Crystal & Symmetry & Case & expt. & Functional & Remark & Result \\
\hline
MnP-type nickel germanide & - & (001)-oriented surface, 11.5 Å slab & - & optB86b-vdW & doubtful: it includes the strain energy of another functional's geometry & surface energy 1.71 J/m2 \\
AuAg2S2 & I4/mmm & Se substituting for S, 1 in 10 & - & r²SCAN-L & - & density of states within about 0.4 eV of the Fermi level 0.229 states/eV per atom \\
Zr6RuIn & R-3 & (10-10)-oriented surface, 4.7 Å slab & - & HSE06 hybrid DFT & - & work function 3.41 eV \\
Mg2VO3 & C2/m & neutral oxygen vacancy (Vac_O) (next to 3 Mg and 3 V), calculated in a cell of 48 atoms & - & GGA-PBEsol & - & theoretical gap between filled and empty levels 0.113 eV \\
Sn4As3S & Cmmm & - & - & DFT-LDA & - & theoretical band gap 0.00 eV \\
Au2SiO3 & Cc & - & - & r2SCAN meta-GGA & - & volume 14.4 Å³/atom \\
MnGeS4 & C2/m & - & - & r²SCAN+rVV10 & - & density of states within about 0.2 eV of the Fermi level 0.117 states/eV per atom; spin polarisation near the Fermi level 11.21 %; largest spin moment on one atom 3.062 μB \\
Sc2InN3 & P4/nmm & (100)-oriented surface, 6.4 Å slab & - & MS-B86bl & doubtful: it includes the strain energy of another functional's geometry & surface energy 2.15 J/m2 \\
Cu2PSe4 & I-42m & - & - & SevenNet-l3i5 (machine-learned potential) & - & lowest optical phonon at the zone centre (negative if imaginary) 42.05 cm⁻¹ \\
tetragonal zircon BVO & I4_1/amd & aluminum-on-vanadium substitution (Al_V), substitution level 1/6 & - & GGA-PBEsol & - & substitution energy 3.56 eV \\
Ni2AlP & P2_1/c & (010)-oriented surface, 5.4 Å slab & - & PBEsol+DMFT & - & theoretical band gap 0.00 eV \\
MgFe3O4 & Pm-3m & - & Mg0.25Fe0.75O (alloy, magnesiowüstite, Fm-3m): bulk modulus = 151 GPa (single crystal, slightly cation-deficient, contains some Fe3+, hydrostatic compression) & GGA-PBEsol & - & bulk modulus 191 GPa \\
SrSnF6 & P312 & - & - & GGA-PBEsol & - & theoretical band gap 5.64 eV \\
Nb3Al2C & P4_132 & - & - & r²SCAN+rVV10 & - & volume 14.8 Å³/atom \\
Ag2RuBr6 & R-3 & nanosheet, number of layers: 2 & - & HSE06+D3(BJ) & - & electron affinity 6.24 eV \\
Lu2O2Se (lutetium oxyselenide) & P-3m1 & (11-20)-oriented surface, 5.6 Å slab & - & HSE12 & - & theoretical band gap 2.83 eV \\
V5Se2S2 & C2/m & - & - & GGA-PBEsol & - & density of states within about 0.4 eV of the Fermi level 0.669 states/eV per atom; energy of mixing from V5Se4 and V5S4 in the I4/m structure -4.553 meV/atom \\
CoAsO4 & Pnc2 & neutral cobalt vacancy (V_Co), calculated in a cell of 48 atoms & - & r2SCAN meta-GGA & - & mean outward shift of the defect site's first shell of neighbours 0.040 Å; largest shift of a host atom 0.165 Å \\
Sr2Pt4NiGe3 & P-4m2 & - & - & HISS & - & density of states within about 0.4 eV of the Fermi level 0.446 states/eV per atom \\
KAuBr3 & - & (100) film, about 11 Å thick (on the ordered crystal's own axes), with Cl for the outermost Br & - & GGA-PBEsol & doubtful & distance from a replaced site to the nearest atom of the rest of the film 2.315 Å \\
YPdAs & Pnma & (100)-oriented surface, 6.9 Å slab & - & r2SCAN meta-GGA & - & work function 2.45 eV \\
YCu6Ga6 & C2/m & neutral copper vacancy (V_Cu) (site 2 of 2), supercell size: 26 atoms, reference: pure elements & - & r²SCAN+SOC & doubtful: it includes the strain energy of another functional's geometry & formation energy 0.87 eV \\
HfTaPd6 & P6_3/mmc & neutral palladium-on-tantalum antisite (Pd_Ta), calculated in a cell of 48 atoms & - & HSE12 & - & density of states within about 0.4 eV of the Fermi level 0.175 states/eV per atom \\
Y2AuZn & Fm-3m & - & - & HSE06 hybrid DFT & doubtful: it includes the strain energy of another functional's geometry & formation energy -0.65 eV/atom \\
Be8HfZr3 & Fmmm & - & - & PET-OMAD-S (machine-learned potential) & - & shear modulus (Hill average) 74.03 GPa; Young's modulus (Hill average) 179.7 GPa; highest zone-centre vibration of the computed cell 583.2 cm⁻¹; energy of mixing from Be2Hf and Be2Zr in the P6/mmm structure 0.744 meV/atom; Poisson's ratio (Hill average) 0.214; longitudinal speed of sound in a polycrystal 6.087 km/s \\
α-tungsten carbide & - & vanadium-on-tungsten substitution, substitution level 1/18 & - & SevenNet-0 (machine-learned potential) & - & substitution energy -0.78 eV \\
BiBr3 (bismuth bromide) & R-3 & - & - & DFT-LDA & - & bulk modulus 16 GPa \\
Pd3PtGe2 & C2/c & (001) surface, 5.7 Å film & - & HSE06 hybrid DFT & - & theoretical band gap 0.00 eV \\
auricupride (AuCu3) & - & calcium-on-copper substitution (Ca_Cu), substitution level 1/24 & - & r²SCAN-L & doubtful: it includes the strain energy of another functional's geometry & substitution energy -0.11 eV \\
Hf5VAg4 & Cmmm & - & - & MACE-MPA-0 (machine-learned potential) & - & volume 19.3 Å³/atom \\
In8As7Sb & P-4m2 & Si substituting for In (next to 3 As and 1 Sb), 1 in 16 & - & DFT-LDA & doubtful: it includes the strain energy of another functional's geometry & substitution energy 1.09 eV \\
Ti3Cu2AgAl9 & R3 & - & - & OFR2 & - & theoretical band gap 0.00 eV \\